First-principles data

[transition-state theory on r²SCAN+rVV10] OH-covered Cu2O(100) (5.6 bridging OH per nm²), a model for native Cu oxide, reaction C4H9S* → C4H8 + SH* at a full inhibitor layer of butanethiol (bound by BuSH + OH* → C4H9S* + H2O; 5.6 per nm²), 1.43 nm² supercell (remark: this method missed its lab check on layers' densities and losses): log10 of the site-normalized net reaction rate in s⁻¹ at 150 °C, with competing channels neglected = -14.8, log10 of the site-normalized net reaction rate in s⁻¹ at 250 °C, with competing channels neglected = -9.5, log10 of the site-normalized net reaction rate in s⁻¹ at 350 °C, with competing channels neglected = -5.8, log10 of the site-normalized net reaction rate in s⁻¹ at 450 °C, with competing channels neglected = -3.2
[rev-vdW-DF2] reaction MoH2Cp2* → MoH2(Cp)* + (Cp)* on Mo(110) precovered with 11.4 O per nm², surface cell area 1.75 nm² (remark: this method missed its lab check on clean surfaces' barriers; the layer has a lower arrangement that the search missed; the barrier may be far too high, as the path may not begin at the reactant's lowest pose; the clean surface was searched harder than the layer; it binds differently on the clean surface): ΔE_TS relative to the clean surface (gas-phase reference for both) = 4.22 eV
[LDA] wurtzite-structure GaN with 41.7% of its cation sites occupied by Sc, (0001) thin film under -3% biaxial strain, one quasirandom Ga28Sc20N48 supercell, monodomain state (remark: not checked against measurements): stress-form piezoelectric constant (e33) = 0.96 C m⁻², stress-form piezoelectric constant (e31) = -0.66 C m⁻², stress-form piezoelectric constant (e15) = -0.45 C m⁻², piezoelectric modulus e31,f of a laterally clamped film = -1.15 C m⁻²
[transition-state theory on rev-vdW-DF2//r²SCAN+rVV10] amorphous Si3N4, surface groups: 4.3 NH2/nm² + 4.3 NH/nm², reaction N-H* + Mo(NMe2)4 → N-Mo(NMe2)3* + HNMe2 (Mo(NMe2)4 = tetrakis(dimethylamido)molybdenum), 1.16 nm² supercell, gas pressure 10 Pa (remark: this method missed its lab check on sticking probabilities; its edge-sharing tetrahedra may be unusually reactive; one patch of a glass that a learned potential made; the adsorbed and transition states count from slightly different forms of the surface; the slab has a lower form): Arrhenius activation energy referenced to the adsorbed state at 250 °C = 0.65 eV, common logarithm of the forward reaction rate coefficient (per second, from the adsorbed state) at 250 °C = 5.6
[LAK + defect scattering theory] PtSi (Pnma), Ge on Si's site (remark: not checked against measurements; the crystal distorts easily, so it may depend on the cell): orientationally averaged specific residual resistivity (dilute limit) = 1.20 μΩ cm per at.%
[r²SCAN+rVV10 with HSE06 band edges] wurtzite CdSe (P63mc), interstitial Ru (remark: a lower state may be missing): no-phonon line energy for hole trapping by the defect in charge state 0 = 1.40 eV, relaxation energy E_rel (hole capture, initial charge 0) = 0.37 eV, 300 K emission peak width (FWHM) for capture of a VBM hole by the 0 charge state = 0.33 eV
[transition-state theory on ωB97M-V//PBE0-D3(BJ)] gas-phase reaction TiCp2Cl2 + NH3 → TiCpCl2(NH2) + CpH (remark: not checked against measurements; the barrier from the reactants' complex may be much higher): log10(k′/s⁻¹), with k′ the pseudo-first-order rate constant at 100 Pa co-reactant and 200 °C = -11.5, log10(k′/s⁻¹), with k′ the pseudo-first-order rate constant at 100 Pa co-reactant and 300 °C = -9.0, log10(k′/s⁻¹), with k′ the pseudo-first-order rate constant at 100 Pa co-reactant and 400 °C = -7.2
[r2SCAN] β-Ga2O3 (C2/m) containing Sb_Ga defects at 6.3×10²⁰ cm⁻³ (1.67% of all Ga sites), ordered array of neutral impurities, 6 nearest-neighbor O, pure host's r2SCAN lattice, local symmetry C_s, spin-orbit coupling neglected (remark: not checked against measurements; another form is close in energy, and other methods may prefer it): theoretical in-gap impurity band centroid above the valence band edge = 2.23 eV, theoretical lowest energy of the dopant-induced band in the gap, referenced to the top of the valence band = 2.10 eV, theoretical top of the impurity band in the band gap, measured from the valence band maximum = 2.26 eV, occupied fraction of the impurity-derived gap states = 100 %, in-gap IB weight on Sb = 34 %, degree of localisation of the in-gap impurity band on the atoms neighbouring Sb = 51 %
[scalar-relativistic r²SCAN] free pair of neutral indium and lutetium atoms, lowest-energy electronic state found: energy separation of the two lowest-lying electronic configurations found at an internuclear distance of 0.4 Å = 0.88 eV, energy separation of the two lowest-lying electronic configurations found at an internuclear distance of 0.45 Å = 0.34 eV, energy separation of the two lowest-lying electronic configurations found at an internuclear distance of 0.5 Å = 0.27 eV, energy separation of the two lowest-lying electronic configurations found at an internuclear distance of 0.6 Å = 0.06 eV, energy separation of the two lowest-lying electronic configurations found at an internuclear distance of 0.7 Å = 0.81 eV, energy separation of the two lowest-lying electronic configurations found at an internuclear distance of 0.8 Å = 0.93 eV
[r2SCAN] amorphous 4:2:3 indium-gallium-zinc oxide, O atom (bonded to 1 In, 1 Ga and 1 Zn; 3.65 Å from the defect) at an O vacancy (charge 0; the missing O was bonded to 2 In and 2 Zn; nearest metals In at 1.7 Å, In at 2.2 Å, Zn at 2.2 Å, Zn at 2.6 Å and In at 3.4 Å) (remark: such values missed their lab check; a learned potential made the glass): nuclear quadrupole coupling constant C_Q of ¹⁷O = 4.01 MHz, η (EFG) = 0.42
[PBE0-D3(BJ)/SMD//B3LYP-D4] wet-etch step in which aqueous HF cleaves the Si-Si bond of the SiH(GeH3)(SiH3)-SiH3 cluster representing SiGe, associative attack at 1 molar etchant, with 3 more water molecules included explicitly (remark: this method missed its lab check): Gibbs free energy barrier at 25 °C (largest rise from the reactants or any preceding minimum) = 127.0 kJ mol⁻¹, log10 of the pseudo-first-order Eyring rate constant per bond in s⁻¹ at 25 °C and 1 mol/L etchant = -9.5
[PBEsol ΔSCF on r²SCAN+rVV10 geometries] a-Al2O3 with OH coverage of 7.2 nm⁻², surface Al atom (bonded to 5 O, and to O of the adsorbate; 1.8 Å below the adsorbate-free surface's top heavy atom) beside intact adsorbed Hf(OMe)4, adsorbed at a surface density of 0.90 × 10¹⁴ per cm² (remark: its lab check passed, but had no case like this; one small patch, and a learned potential made the glass; the surface is metastable, as it has a lower form; partly dissociated, with a bond stretched by over 18%; its calibration, in a metal, may not carry over; a bond of the surface opens): Al 2p3/2 binding energy (referenced to the vacuum level of the adsorbate-free surface, calibrated to one measured line) = 79.43 eV
[ωB97M-V with measured sublimation enthalpies and rev-vdW-DF2's formation energy of the solid] reaction MoH2Cp2(g) + Si2H6(g) → MoSi2(s) + CpH(g) + 5/2 C2H2(g) + 7/2 H2(g) (remark: this method missed its lab check): ΔH_rxn(298 K) = 2.47 eV
[LAK on r²SCAN geometries] amorphous InGaZnO4 cooled from the melt at 270 K/ps, Zn atom (neighbours O at 1.87, 2.00 and 2.12 Å; H at 1.64 Å; nearest metal Ga at 2.95 Å; 1.64 Å from the defect) at interstitial H (charge -1; as H on metal; nearest metals Zn at 1.6 Å, In at 2.1 Å, Ga at 2.3 Å, Ga at 2.9 Å and Ga at 3.0 Å) (remark: such values missed their lab check; a learned potential made the glass; usually not the lowest form at this charge): ⁶⁷Zn quadrupolar coupling constant C_Q = 25.6 MHz, η (EFG) = 0.66
[rev-vdW-DF2] SiH2Cl2* on Si-terminated TiSi(210) (cell axes b < c < a) (remark: this method missed its lab check on binding energies): ΔG of adsorption at 200 °C and a pressure of 10 Pa, harmonic adsorbate model = -0.24 eV, ΔG of adsorption at 300 °C and a pressure of 10 Pa, harmonic adsorbate model = 0.02 eV, ΔG of adsorption at 400 °C and a pressure of 10 Pa, harmonic adsorbate model = 0.27 eV
[LAK + Landauer transport] CsCl-type NiAl Σ3 (111)[1-10] symmetric tilt boundary with Ti replacing Al, solute coverage 3.52 atoms/nm² (remark: the same calculation in r2SCAN missed its lab check on pure metals' clean boundaries; may not be converged): Δγ_GB (specific resistance change from the clean GB) = 0.215 fΩ m², AR = 0.932 fΩ m², 1 − T̄ (T̄ = mean electron transmission probability) = 50.2 %, ballistic Landauer conductance per unit area = 0.5378 ×10¹⁵ S/m²
[ωB97M-V//ωB97X-D3(BJ)] reaction ZrCl3(O2CH)⁺(g) → ZrCl3⁺(g) + O2CH(g) (remark: not checked against measurements): D(0 K) = 2.60 eV
[r²SCAN ΔSCF on HSE06 geometries] HfO2 on Ge(001), Ge atom (bonded to 1 O at 1.76 Å and 3 Ge at 2.46 to 2.48 Å; 0.6 Å into the Ge from the interface) in a stack (remark: atoms' shifts narrowly missed their lab check; one small model of the interface): Ge 2p core-level shift with respect to the mean binding energy in the germanium interior = 0.16 eV
[r2SCAN] one hydrogen atom introduced into the amorphous Mo2C structure, avg. over cells, w/o ZPE (remark: not checked against measurements; a learned potential made the glass): dissolution energy per atom from gaseous H2 at the most stable site = -0.15 eV
[r²SCAN on PBEsol geometries] ZrAl (Cmcm), antisite disorder, long-range order parameter 0.75, where 1 is ordered and 0 random (remark: a cell changed shape, which a film might not allow): approximate percentage of the projected density of states at E_F on Zr atoms = 93 %, approximate percentage of the projected density of states at E_F on Al atoms = 7 %
[binary-encounter-Bethe (BEB) theory on Hartree-Fock orbitals with an ωB97M-V threshold] gaseous Ta(tBu)F4, name: (tert-butyl)tetrafluorotantalum (remark: not checked against measurements; Hartree-Fock's electronic state may differ from DFT's): Maxwellian electron-impact ionization rate coefficient at T_e = 2 eV = 1.4e-16 m³/s, Maxwellian electron-impact ionization rate coefficient at T_e = 3 eV = 1.4e-15 m³/s, Maxwellian electron-impact ionization rate coefficient at T_e = 5 eV = 1.2e-14 m³/s, Maxwellian electron-impact ionization rate coefficient at T_e = 10 eV = 8.2e-14 m³/s
[PBE0-D3(BJ)//ωB97X-D3(BJ)] gas-phase dissociative electron attachment e⁻ + BCl2(Me-amd) → BCl2⁻ + Me-amd, Me-amd: N,N'-dimethylacetamidinato (remark: not checked against measurements): minimum energy thermochemically required for the reaction at 0 K = 4.08 eV
[r2SCAN] amorphous 4:1:1 indium-gallium-zinc oxide, O atom (bonded to 2 In and 1 Ga; to 3 In and 1 Ga without the defect; 2.30 Å from the defect) at interstitial H (charge -1; as H on metal; nearest metals In at 1.8 Å, In at 2.0 Å, In at 2.9 Å, In at 3.0 Å and Ga at 3.0 Å) (remark: not checked against measurements; a learned potential made the glass; usually not the lowest form at this charge; without the cell's charged background, about 0.2 eV higher per unit of positive charge; with the core hole its sign may differ): initial-state chemical shift of the O 1s binding energy from its mean in the defect-free film = -0.15 eV, defect-induced initial-state shift in the O 1s binding energy of the same atom = -0.45 eV
[ωB97M-V//PBE0-D3(BJ)] gas-phase reaction Ge(OiPr)4 + HF → GeF(OiPr)3 + iPrOH (remark: not checked against measurements): reaction enthalpy at 298 K = -18.2 kJ mol⁻¹, free energy change ΔG for the reaction at 298 K, 1 bar = -36 kJ mol⁻¹, free energy change ΔG for the reaction at 500 K, 1 bar = -50 kJ mol⁻¹, free energy change ΔG for the reaction at 700 K, 1 bar = -63 kJ mol⁻¹
[ωB97M-V/C-PCM//B3LYP-D4] NH3-assisted H2O2 oxidation of the Si-Si bond of the Si model cluster SiH2(SiH3)-SiH3 in aqueous solution, 3 further explicit waters, etchant at 1 mol/L, its parts already together, an alternative to the lowest path found, one-step oxidation (remark: this method missed its lab check): Gibbs free energy barrier at 25 °C (largest rise from the reactants or any preceding minimum) = 92.1 kJ mol⁻¹
[r²SCAN+rVV10] single-silanol-terminated (101) surface of α-cristobalite SiO2 with a hydroxyl density of 4.9 nm⁻², etch step (*O)3Ge(OH) + HF(g) + H2O(g) → (*O)3GeF + H2O(g) + H2O(g) (HF replacing OH, with H2O as the proton's relay; Ge in place of the reacting Si atom), 1.63 nm² surface cell (remark: not checked against measurements): coadsorption energy E_coads of both reactant molecules (negative = bound) = -1.37 eV, overall reaction energy (isolated reactants to isolated products) = -0.09 eV, relative energy of the adsorbed product state (separated reactants = 0) = -1.20 eV, energy to remove the two co-adsorbed product molecules to the gas phase = 1.11 eV
[RPBE//r²SCAN+rVV10] clean Cu(100) surface, reaction BuSH → SBu* + H* (by S-H scission; BuSH = butanethiol), 1.01 nm² supercell (remark: r2SCAN+rVV10 missed its lab check on barriers): transition-state energy relative to the adsorbed state = 0.48 eV, E_TS relative to the separated reactants = 0.60 eV
[PBEsol on HSE06 geometries] nitrided SiO2 on Si(110), model's 68 O atoms bonded to two Si in the amorphous SiO2 in a stack (remark: atoms' shifts narrowly missed their lab check; one small model of the interface): avg. initial-state O 1s CLS vs. mean BE in the a-SiO2 interior = 0.01 eV, minimum O 1s binding-energy shift in the initial-state approximation, referenced to the mean line inside the amorphous SiO2 layer = -0.34 eV, highest initial-state O 1s CLS from the average line in the interior of the amorphous SiO2 = 0.45 eV
[LC-ωPBE-D3(BJ)/SMD//B3LYP-D4 with no outer waters and a literature proton hydration energy] aqueous half-reaction [Cu(CN)(H2O)4]⁺ + e⁻ ⇌ [Cu(CN)(H2O)3] + H2O, ligand, in any protonation state: cyanide (remark: the same calculation in ωB97M-V/SMD missed its lab check; the method's mean absolute error on like measurements is 0.44 V): standard electrode potential vs SHE = 0.92 V
[HSE06 on r²SCAN geometries] InGaZnO4 (R3m) with W on 25% of the Zn sites (3.1×10²¹ cm⁻³), crystal with Ga and Zn in separate layers, periodic array of neutral dopants, at the undoped r2SCAN lattice, site symmetry m, no spin-orbit coupling (remark: this method missed its lab check; another form is close in energy, and other methods may prefer it): theoretical host band gap change from the same number of free electrons alone (jellium countercharge, no dopant atoms) = -0.244 eV, absorption-edge upshift ΔE (undoped host + jellium, same electron concentration n) = 1.878 eV, m*_opt (undoped host + jellium, same electron concentration) = 0.610 m₀, unscreened plasma energy ħω_p of the undoped host at the same electron density in jellium = 2.63 eV
[r2SCAN] Cl segregant at the Al-terminated Cu(111)/α-Al2O3(0001) coincidence interface, substituting at the Cu site of greatest compression, areal density one solute per 0.72 nm², 13:4 cell matching, rotation angle 13.9°, Al2O3 in-plane strains of -4.2% and -4.2% (remark: not checked against measurements; an idealized interface, with no sites tried inside the Al2O3; the cell's two interfaces act on each other across the thin layer; the solute relaxes over 1 Å off that site): segregation energy relative to a substitutional site in bulk Cu (negative = favorable segregation) = -1.25 eV
[ωB97M-V//ωB97X-D3(BJ)] gaseous FeCl2(CO)3, name: tricarbonyldichloroiron (remark: a ground state's spin is unsure): E(triplet) − E(quintet) = 0.26 eV, ΔE_elec(singlet − quintet) = 0.40 eV